crystal, space group, theory, result, experimental value
NiHf6Te2, P-62m, DFT (r2SCAN), shear modulus 70 GPa; Young's modulus 178 GPa, -
Y6TeO12, R-3, Boltzmann equation in r2SCAN, "share of the lattice thermal conductivity that is tunnelling between modes at 300 K by the Boltzmann equation in r2SCAN 6.61 %; ratio of the best direction's lattice thermal conductivity to the worst's at 300 K by the Boltzmann equation in r2SCAN 1.30; lattice thermal conductivity in its worst direction at 300 K by the Boltzmann equation in r2SCAN 5.83 W/(m K); mean width of the phonons, as a share of their frequency, at 300 K by the Boltzmann equation in r2SCAN 1.65 %; mean lattice thermal conductivity at 300 K by the Boltzmann equation in r2SCAN 6.41 W/(m K)", -
V3Ti, P4/nmm, "r2SCAN, with independent particles", film's extinction coefficient k at 248 nm 3.37; film's refractive index n at 248 nm 0.99, -
B20 CoSi, P213, DFT (r2SCAN), formation energy -0.47 eV/atom, formation enthalpy -100 kJ/mol (298 K)